Within r2SCAN+rVV10, the etch step (*Si)3SiF + HF(g) → (*Si)2SiF2 + *SiH (HF breaking the Si-Si back bond) on Si(111), with one F on each top Si atom (1.15 nm² cell) (remark: this method missed its lab check on barriers) is found to have an activation barrier (from the adsorbed state) of 1.57 eV, a transition-state energy (relative to the separated reactants) of 1.40 eV, a reverse barrier of 1.98 eV and an overall barrier (largest rise from any state to a later one) of 1.57 eV.
The etch step (*O)3SiF + CH3F(g) → (*O)2SiF2 + *OCH3 (CH3F breaking the Si-O back bond) on amorphous SiO2 with 4.1 OH per nm² (at the Si that starts bonded to F at 1.58, O at 1.60, O at 1.61 and O at 1.63 Å, whose 1.63 Å bond breaks, 1.45 nm² cell) was studied in transition-state theory on HSE06-D3(BJ)//r2SCAN+rVV10 with a CCSD(T) cluster correction (remark: r2SCAN+rVV10 missed its lab check on barriers; one patch of a glass that a learned potential made; one site of one small amorphous model; the reference surface relaxed to a lower form; the surface is metastable, as it has a lower form), where its log10 of the rate of crossing the barrier in s⁻¹ (from the gas at 1 Torr, per free site, 25 °C) equals -39.1, its log10 of the rate of crossing the barrier in s⁻¹ (from the gas at 1 Torr, per free site, 250 °C) equals -21.4, its log10 of the rate of crossing the barrier in s⁻¹ (from the gas at 1 Torr, per free site, 600 °C) equals -11.7, its log10 of the rate constant of crossing the barrier in s⁻¹ (from the adsorbed state, 25 °C) equals -34.8, its log10 of the rate constant of crossing the barrier in s⁻¹ (from the adsorbed state, 250 °C) equals -14.9 and its log10 of the rate constant of crossing the barrier in s⁻¹ (from the adsorbed state, 600 °C) equals -4.2.
Within r²SCAN, an additional O atom in a-W$_{36}$Si$_{14}$N$_{50}$ (in one cell, at the most stable site, with nearby atoms Si 1.60, Si 1.65, W 2.65 Å away, without zero-point energy) (remark: not checked against measurements; a learned potential made the glass) is found to have a solution energy at the most stable site (per atom, from triplet O2 gas) of -4.30 eV.
Within rev-vdW-DF2//r2SCAN+rVV10, the reaction Al(CH3)3(g) + H* → Al(CH3)2* + CH4(g) (exchange with a surface group; the molecule's C atom bonds to the surface group's H atom, and the rest of the molecule stays on the surface) at a surface P atom on In$_{0.5}$Ga$_{0.5}$P(001) 2×2 surface under H coverage (one hydrogen atom per dimer, 1.28 nm² surface cell) (remark: not checked against measurements; one random arrangement of the alloy) is found to have an activation barrier (from the adsorbed state) of 0.82 eV, a transition-state energy (relative to the separated reactants) of -0.20 eV and a reverse barrier (from the adsorbed products) of 0.92 eV.
Within PBE0-D3(BJ)/SMD//B3LYP-D4, the aluminum silicate model compound Si(OH)$_3$-OAl(OH)$_2$(H$_2$O) undergoing Si–O cleavage by HF in aqueous medium (with 3 extra explicit water molecules and 1 M etchant, via an associative route) (remark: this method missed its lab check; includes the metal's uptake of water; the metal may hold too few waters; forms with a further bridge, which can be much lower, were left out) is found to have a Gibbs energy of the reactant complex relative to the separated reactants (25 °C) of -25.6 kJ/mol, a Gibbs energy of the first transition state relative to the separated reactants (Si-F forms and 2 H transfers, 25 °C) of 37.8 kJ/mol, a Gibbs energy of the first intermediate relative to the separated reactants (adduct, 25 °C) of 30.6 kJ/mol, a Gibbs energy of the second intermediate relative to the separated reactants (adduct, 25 °C) of 11.8 kJ/mol, a Gibbs energy of the third transition state relative to the separated reactants (H transfer, 25 °C) of 23.4 kJ/mol and a Gibbs energy of the third intermediate relative to the separated reactants (adduct, 25 °C) of 21.2 kJ/mol.
polar orthorhombic (Pca21) Hf$_{0.5}$Zr$_{0.5}$O$_2$ with Ca on 3.12% of the cation sites and compensating vacancies on 1.56% of the O sites (on a (111) polar-phase template at +2% epitaxial strain, in its own energetically favored orientation, one Zr$_{16}$Hf$_{15}$CaO$_{63}$ quasirandom configuration) was studied in r2SCAN+rVV10, where its effective coordination number of Ca equals 6.0, its mean bond length of Ca equals 2.318 Å, its effective coordination number of Hf equals 6.6, its mean bond length of Hf equals 2.138 Å, its effective coordination number of Zr equals 6.5 and its mean bond length of Zr equals 2.151 Å.
the gas-phase dissociative ionization e⁻ + Ir(thd) → Ir⁺ + thd + 2 e⁻ (thd: 2,2,6,6-tetramethyl-3,5-heptanedionato) was studied in r2SCAN-D4//ωB97X-D3(BJ) (remark: not checked against measurements; includes a large, rough spin-orbit shift; a ground state's spin is unsure), where its thermochemical threshold energy at 0 K equals 12.37 eV.
an isolated slab with 12 metal-atom layers built from bulk P42/nmc Hf$_{0.5}$Zr$_{0.5}$O$_2$ in the (100) orientation (Miller indices referred to a 3.6 × 3.6 × 5.2 Å cell, alternating Hf and Zr planes, clean surface) was studied in PBEsol on r2SCAN+rVV10 geometries (remark: not checked against measurements; it may have no barrier to the lower form; only metastable), where its surface energy (mean of both faces) equals 1.43 J/m2, its energy relative to the bulk monoclinic (P21/c) phase equals 381.8 meV per cation and its magnitude of the difference between its faces' vacuum levels equals 0.78 eV.
An N atom (bonded to 2 C and Ti, and to Si of the surface; one of 3 alike) of intact adsorbed Ti(NMe2)4 on CoSi$_2$(111) (bare, Si-Co-Si termination) (0.91 nm⁻² coverage) was studied in r2SCAN ΔSCF on r2SCAN+rVV10 geometries (remark: its lab check passed, but had no case like this), where its core-level N 1s binding energy (from the Fermi level, calibrated to one measured line) equals 398.87 eV.
the gas-phase dissociation RhCp(CO)(py) → RhCp(CO) + pyridine (py: pyridine) was studied in B2GP-PLYP-D3(BJ)//ωB97X-D3(BJ) (remark: not checked against measurements; a ground state's spin is unsure), where its bond dissociation energy at 0 K equals 1.65 eV.
Within G0W0@r2SCAN + r2SCAN relaxation energies, Ni on the Ga site (Ni$_\text{Ga}$) in alpha-gallium sesquioxide (remark: less sure for a partly filled d or f shell; the host's gap may be too narrow; not converged with the cell's size; not checked against measurements) is found to have a transition level above valence band (+1/0) of 2.15 eV.
A Ga atom (neighbours O at 1.81, 1.83 and 1.84 Å; H at 1.68 Å; nearest metal Ga at 2.86 Å; 1.68 Å from the defect) at an O vacancy holding two H (charge +2; as one H on metal and a hydroxyl; the missing O was bonded to 2 Ga and 1 Zn; nearest metals Ga at 1.9 Å, Ga at 2.0 Å, Zn at 2.9 Å, Ga at 3.3 Å and Ga at 3.3 Å) in amorphous In-Ga-Zn oxide (In:Ga:Zn = 1:3:2) was studied in LAK on r2SCAN geometries (remark: such values missed their lab check; a learned potential made the glass), where its quadrupole coupling C_Q of ⁷¹Ga equals 13.9 MHz and its field-gradient asymmetry η equals 0.80.
oxygen vacancy near the a-Al$_2$O$_3$/a-InGa$_3$Zn$_2$O$_8$ interface (mixed Ga/In/Zn coordination (1/2/1), 6.3 Å inside a-InGa$_3$Zn$_2$O$_8$ from interface 1) was studied in HISS (remark: one site in one model; the glass itself may hold the carrier; a lower structure may be missing; the same calculation in HSE06 missed its lab check), where its transition level above valence band of amorphous InGa3Zn2O8 (+2/0) equals 3.78 eV.
2H-stacked MoSe$_2$ (P63/mmc) in which arsenic substitutes for 1.56% of the selenium atoms (impurity density 5.0×10²⁰ cm⁻³) (ordered uncharged dopants in a bulk layered crystal, r2SCAN+rVV10-optimized lattice of the undoped material, spin-orbit effects ignored) was studied in TASK on r2SCAN+rVV10 geometries (remark: not checked against measurements), where its number of free holes per dopant equals 1.
Within r²SCAN, Ni-Si divacancy in Ni3Si in Pm-3m (remark: not checked against measurements; uses lower magnetic states in which it wasn't relaxed) is found to have a binding energy (positive if they attract) (Si vacancy and Ni vacancy) of 0.02 eV.
Within PBEsol on r2SCAN geometries, the recoil ejection of TiF from the surface of F-modified TiN(100) (5.6 F nm⁻² added to the bare surface) (surface-normal impulse toward the vacuum on all of TiF, linked to the slab by 5 Ti–N bonds, its Ti located 1.79 Å below the uppermost atom, 0.71 nm² cell at 0 K) (remark: not checked against measurements) is found to have a frozen-atom removal energy (to take neutral TiF far away with every atom frozen) of 9.12 eV.